## hexagonal Fe6 Ga1 Ge1 (P-6m2)
PBEsol+DMFT results
long-time d-shell moment in the paramagnet (maximum over sites): 1.663 μ_B
largest unscreened (instantaneous) d-shell local moment: 2.283 μ_B

## orthorhombic Nb5 Si3 (Fmmm), Li incorporated on the Si sublattice (site 2 of 3), substituted fraction x = 1/12
PBEsol+DMFT results
long-time d-shell moment in the paramagnet (maximum over sites): 0.088 μ_B
largest unscreened (instantaneous) d-shell local moment: 1.733 μ_B

## orthorhombic C2 N1 Ti3 (Immm)
PBEsol+DMFT results
long-time d-shell moment in the paramagnet (maximum over sites): 0.037 μ_B
largest unscreened (instantaneous) d-shell local moment: 1.478 μ_B
m*/m_band: 1.095

## Co3Cu5 (P2/m)
PBEsol+DMFT results
long-time d-shell moment in the paramagnet (maximum over sites): 1.054 μ_B
largest unscreened (instantaneous) d-shell local moment: 1.646 μ_B
m*/m_band: 2.909

## tetragonal F8 Fe2 Hf1 (I-42m)
PBEsol+DMFT results
long-time d-shell moment in the paramagnet (maximum over sites): 3.927 μ_B
largest unscreened (instantaneous) d-shell local moment: 3.936 μ_B

## ScCoCuIn (F-43m), neutral In-on-Cu antisite, 32-atom cell
PBEsol+DMFT results
long-time d-shell moment in the paramagnet (maximum over sites): 0.690 μ_B
largest unscreened (instantaneous) d-shell local moment: 1.504 μ_B

## CuO2Br, (11-20) film, about 9 Å thick (on the ordered crystal's own axes)
PBEsol+DMFT results
long-time d-shell moment in the paramagnet (maximum over sites): 0.684 μ_B
largest unscreened (instantaneous) d-shell local moment: 0.969 μ_B
m*/m_band: 2.405

## Hf2ZrS3Se3 (R3), V substituting for Zr, 1 in 4
PBEsol+DMFT results
long-time d-shell moment in the paramagnet (maximum over sites): 1.285 μ_B
largest unscreened (instantaneous) d-shell local moment: 1.966 μ_B

## tetragonal Cd4 Mn1 S4 Se1 (I-4), P incorporated on the S sublattice, with 25% phosphorus
PBEsol+DMFT results
long-time d-shell moment in the paramagnet (maximum over sites): 4.312 μ_B
largest unscreened (instantaneous) d-shell local moment: 4.398 μ_B

## cubic Co7 Cr1 (Fm-3m), Mn incorporated on the Cr sublattice, substituted fraction x = 1/4
PBEsol+DMFT results
long-time d-shell moment in the paramagnet (maximum over sites): 3.222 μ_B
largest unscreened (instantaneous) d-shell local moment: 3.467 μ_B

## tetragonal B2 Fe1 Mn2 (P4/mbm)
PBEsol+DMFT results
long-time d-shell moment in the paramagnet (maximum over sites): 0.986 μ_B
largest unscreened (instantaneous) d-shell local moment: 2.127 μ_B
m*/m_band: 2.569

## (001)-oriented tetragonal Co2 Ge1 surface (P4/nmm), film thickness 17.5 Å
PBEsol+DMFT results
long-time d-shell moment in the paramagnet (maximum over sites): 1.058 μ_B
largest unscreened (instantaneous) d-shell local moment: 1.618 μ_B
m*/m_band: 2.170

## CaCoMnGe2 (I-4m2), (100) surface, 3.9 Å film
PBEsol+DMFT results
long-time d-shell moment in the paramagnet (maximum over sites): 3.436 μ_B
largest unscreened (instantaneous) d-shell local moment: 3.592 μ_B

## orthorhombic Mg2 Ni1 O2 S2 (Cmmm)
PBEsol+DMFT results
long-time d-shell moment in the paramagnet (maximum over sites): 1.757 μ_B
largest unscreened (instantaneous) d-shell local moment: 1.837 μ_B

## tetragonal Fe4 Mo1 (I4/m)
PBEsol+DMFT results
long-time d-shell moment in the paramagnet (maximum over sites): 1.688 μ_B
largest unscreened (instantaneous) d-shell local moment: 2.306 μ_B

## (110)-oriented tetragonal Co1 Fe2 Ni1 Pt2 surface (P4mm), film thickness 3.7 Å
PBEsol+DMFT results
long-time d-shell moment in the paramagnet (maximum over sites): 2.954 μ_B
largest unscreened (instantaneous) d-shell local moment: 3.066 μ_B

## eta-Ti4Cu2O, Hf incorporated on the Ti sublattice (6-fold site), substituted fraction x = 1/16
PBEsol+DMFT results
long-time d-shell moment in the paramagnet (maximum over sites): 0.439 μ_B
largest unscreened (instantaneous) d-shell local moment: 1.685 μ_B

## tetragonal In2 Mo1 Ni12 V1 (I4/mmm)
PBEsol+DMFT results
long-time d-shell moment in the paramagnet (maximum over sites): 0.310 μ_B
largest unscreened (instantaneous) d-shell local moment: 1.904 μ_B
m*/m_band: 1.408

## V2MoO6 (P42/mnm)
PBEsol+DMFT results
long-time d-shell moment in the paramagnet (maximum over sites): 0.518 μ_B
largest unscreened (instantaneous) d-shell local moment: 1.631 μ_B
m*/m_band: 1.646

## WVS2Se2 (P3m1)
PBEsol+DMFT results
long-time d-shell moment in the paramagnet (maximum over sites): 0.533 μ_B
largest unscreened (instantaneous) d-shell local moment: 1.843 μ_B

## (001)-oriented orthorhombic Ca3 Fe1 N3 surface (Cmcm), film thickness 7.4 Å
PBEsol+DMFT results
long-time d-shell moment in the paramagnet (maximum over sites): 2.828 μ_B
largest unscreened (instantaneous) d-shell local moment: 3.085 μ_B

## hcp Co, Hf on a lattice site, substituted fraction x = 1/36
PBEsol+DMFT results
long-time d-shell moment in the paramagnet (maximum over sites): 0.763 μ_B
largest unscreened (instantaneous) d-shell local moment: 1.625 μ_B

## cubic Al1 Co2 Mo1 (Fm-3m), neutral antisite Co on the Mo sublattice, simulation box of 32 atoms
PBEsol+DMFT results
long-time d-shell moment in the paramagnet (maximum over sites): 1.579 μ_B
largest unscreened (instantaneous) d-shell local moment: 1.854 μ_B

## monoclinic B4 Fe1 Ni5 (C2/m)
PBEsol+DMFT results
long-time d-shell moment in the paramagnet (maximum over sites): 1.207 μ_B
largest unscreened (instantaneous) d-shell local moment: 1.998 μ_B
m*/m_band: 2.167